Computed values

Crystal, Case, Functional, Remark, Momentum-transport cross section for collisions at 100 eV [Å²], Momentum-transport cross section for collisions at 300 eV [Å²], Momentum-transport cross section for collisions at 1000 eV [Å²], Momentum-transport cross section for collisions at 3000 eV [Å²]
isolated system of one neutral strontium atom and one neutral niobium atom, "vs. Ecm, classical scattering on the repulsive part of V(r), lowest state found", scalar-relativistic PBE0, not checked against measurements, 4.90, 3.09, 1.65, 0.857
isolated system of one neutral indium atom and one neutral gold atom, "vs. Ecm, classical scattering on the repulsive part of V(r), lowest state found", scalar-relativistic PBE0, not checked against measurements, 5.76, 3.78, 2.17, 1.22